[r2SCAN meta-GGA] ordered In0.25Al0.75P0.5Sb0.25As0.25 (space group Cm, monoclinic): bulk modulus = 71 GPa
[PET-OMat-S (machine-learned potential)] Cu5AuSn2 (space group Amm2, orthorhombic): bulk modulus = 101 GPa
[DFT (PBEsol)] Ba2TiS3Se (space group Immm, orthorhombic): bulk modulus = 60 GPa
[DFT (PBEsol)] KGeF2I (space group P2_1/m, monoclinic): bulk modulus = 11 GPa
[HSE06 hybrid DFT] K2PdSe2 (space group Cmc2_1, orthorhombic): bulk modulus = 29 GPa
[PET-OMAD-S+D3(BJ) (machine-learned potential)] Sb6STe8 (space group Cm, monoclinic): bulk modulus = 47 GPa
[DFT (PBEsol)] Sr2Au4ZnAl3 (space group P-4m2, tetragonal): bulk modulus = 79 GPa
[rVV10] ordered WSnTe1.5S2.5 (space group P1, triclinic) (remark: doubtful: the cells may differ in a second way, such as a distortion that only some of them made, so their differences needn't come from the stated change): bulk modulus = 27 GPa
[PET-OMat-S (machine-learned potential)] La2NiN2 (space group Fmmm, orthorhombic): bulk modulus = 108 GPa
[DFT (PBEsol)] rock-salt PuS: bulk modulus = 89 GPa [lab value: bulk modulus = 119 GPa]
[r2SCAN+D3(BJ)] AlSe (space group R-3m, rhombohedral): bulk modulus = 31 GPa
[GFN1-xTB (tight binding)] Ga5NP4 (space group Imm2, orthorhombic): bulk modulus = 71 GPa
[DFT (PBEsol)] BaSbAsO6 (space group P312): bulk modulus = 103 GPa
[HISS] Ta8RuAlC6 (space group P-6m2, hexagonal): bulk modulus = 295 GPa
[DFT (PBEsol)] K2RbAuBr2 (space group Imm2, orthorhombic): bulk modulus = 14 GPa
[SevenNet-l3i5 (machine-learned potential)] CaPt3Si (space group I4mm, tetragonal): bulk modulus = 136 GPa